Computed values

compound; space group; method; remark; K/μ; longitudinal elastic wave velocity (vl) [km s⁻¹]; transverse sound velocity [km s⁻¹]; average sound velocity [km s⁻¹]; Debye temperature TD [K]; minimal lattice thermal conductivity (k_min) [W m⁻¹ K⁻¹]
SrSb2O4; C2/m; r2SCAN+rVV10; -; 1.55; 3.01; 1.77; 1.96; 223; 0.53
Cr4RhPd; F-43m; DFT (r2SCAN); metallic, and in good metals electrons carry most of the heat; 1.80; 4.93; 2.79; 3.10; 386; 1.0
ordered Ni3Sn0.5Si0.5; P4/mmm; DFT (r2SCAN); metallic, and in good metals electrons carry most of the heat; 2.21; 6.08; 3.23; 3.61; 477; 1.4
AgMn2InS4; I-42m; DFT (r2SCAN); -; 3.69; 4.42; 1.97; 2.22; 233; 0.58